Calculated properties

* titanium trialuminide (Al3Ti) (space group #139), randomly distributed N interstitials, tetragonal D022, 6.2 defects for every 100 host lattice sites: DFT-PBEsol d_min(N–N) 2.72 Å, shortest N–Ti distance 1.98 Å, shortest N–Al distance 1.95 Å, d_min(Ti–Ti) 3.62 Å, shortest Ti–Al distance 2.63 Å, d_min(Al–Al) 2.66 Å
* product complex of the gas-phase abstraction Pt(CH3)2(cod) + F → Pt(cyclo[CH2CH2CHCHCH2CHCHCH])(CH3)2 + HF, doublet; cod: 1,5-cyclooctadiene: ωB97M-V//ωB97X-D3(BJ) (remark: not checked against measurements) H − H(separated reactants) at 298 K -216.9 kJ mol⁻¹
* pristine (10-10)-oriented slab of wurtzite-phase ZnO, Cl atom (in BCl2; bonded to B, and to Zn of the surface) of reacted BCl3 (split into BCl2 (on O and Zn) and Cl (on Zn)), adsorbed at a surface density of 0.75 × 10¹⁴ per cm²: PBEsol ΔSCF on r2SCAN+rVV10 geometries (remark: not checked against measurements; other products may be lower) Cl 2p3/2 binding energy shift relative to Cl bonded to B in gas-phase BCl3 -0.98 eV
* thermal ALD cycle Mo(CO)6 → purge → SiCl4 → purge → H2 → purge for MoSi2 on Si-terminated MoSi2(112) of the tetragonal phase, doses: 10 Pa for 2 s then 100 Pa for 10 s then 100 Pa for 10 s, with 5 s purges: a mean-field microkinetic model on rev-vdW-DF2 (worse than guessing on published processes) (remark: this model missed its lab check; the model has no sink for the precursor's carbon, so any that stays limits growth; no growth of MoSi2; that may be false, as this functional puts deposition too far uphill) net Mo loading per cycle at T = 400 °C 0.0076 atoms/nm², net Si loading per cycle at T = 400 °C 0.015 atoms/nm²
* alpha-aluminum(III) oxide (space group #167), As on the Al site (AsAl), total magnetic moment 1 μB for q = -1 and 0 μB for q = -2: DFT-r2SCAN mass-weighted displacement ΔQ between charge states -1 and -2 2.88 amu^½ Å, maximum atomic displacement between charge states -1 and -2 0.34 Å
* Al(CH3)2Cl* → Al(CH3)Cl* + CH3* on F-precovered, Al-terminated Al3Ta(110) (15.1 F/nm²), slab cell with a surface area of 1.4 nm²: harmonic transition-state theory on optB88-vdW//rev-vdW-DF2 (remark: the same calculation in rev-vdW-DF2 missed its lab check on clean surfaces' barriers; the surface itself rearranges; the layer rearranges into a lower form than its reference; the layer has a lower arrangement that the search missed; the saddle has no imaginary mode on a rigid slab; counts from the reactant's rearranged layer; the search may have missed a lower arrangement of the layer; may include a further rebuilding of the surface; may be too fast, as any rise to the separated fragments isn't counted) log₁₀ of the forward rate constant kf (s⁻¹) at 200 °C -10.6, log₁₀ of the forward rate constant kf (s⁻¹) at 300 °C -6.8, log₁₀ of the forward rate constant kf (s⁻¹) at 400 °C -4.1
* amorphous phase of In-Ga-Zn-O with 5:1:3 cation stoichiometry, O atom (bonded to 2 In and 1 Zn at 1.98 to 2.05 Å), melt-quench model no. 5, without defects: LAK on r2SCAN geometries (remark: such values missed their lab check; a learned potential made the glass) ¹⁷O quadrupole coupling C_Q (eQV_zz/h) 4.95 MHz
* breakup of surface-bound Rh(CH2CHCH2)3 into adsorbed Rh(CH2CHCH2)2 and CH2CHCH2 fragments on the (111) face of rhodium already carrying 7.6 CO per square nanometer, slab cell with a surface area of 1.57 nm²: harmonic transition-state theory on RPBE//rev-vdW-DF2 (remark: an adsorbed state may be short-lived; the path may rise further; only an estimate, as no saddle converged; may be too fast, as any rise to the separated fragments isn't counted; the reactant is unbound in this method, so this means little) log₁₀ of the forward rate constant kf (s⁻¹) at 200 °C 7.7, log₁₀ of the forward rate constant kf (s⁻¹) at 300 °C 8.6, log₁₀ of the forward rate constant kf (s⁻¹) at 400 °C 9.2